Simulation summary

Within DFT (r2SCAN), ScTi3Mn8 (space group C2/m) is found to have a formation energy per atom of -0.09 eV atom⁻¹. tetragonal HfZrSnO₆ (space group P4₂nm) was studied in r2SCAN+rVV10, where its formation energy per atom equals -3.14 eV atom⁻¹. Within DFT (r2SCAN), monoclinic lithium aluminum hydride (LiAlH₄) (space group P2/c) is found to have a formation energy per atom of -0.22 eV atom⁻¹. Experimentally, LiAlH4 (P21/c) has a formation enthalpy of -116.3 kJ/mol (298.15 K). rhombohedral BeGaAsTe (space group R3m) was studied in hybrid DFT (HSE06), where its formation energy per atom equals -0.46 eV atom⁻¹. triclinic NbAuSn₂ (space group P1) was studied in DFT (r2SCAN), where its formation energy per atom equals -0.08 eV atom⁻¹. Within hybrid DFT (HSE06), Cs4BiCu6SbF22 (space group Cm) is found to have a formation energy per atom of -2.25 eV atom⁻¹. modderite (cobalt arsenide) was studied in r2SCAN+rVV10, where its formation energy per atom equals -0.22 eV atom⁻¹. Measurements on it find a formation enthalpy of -56.9 kJ/mol. Sr2Ge2Si (space group Cmcm) was studied in DFT (r2SCAN), where its formation energy per atom equals -0.54 eV atom⁻¹.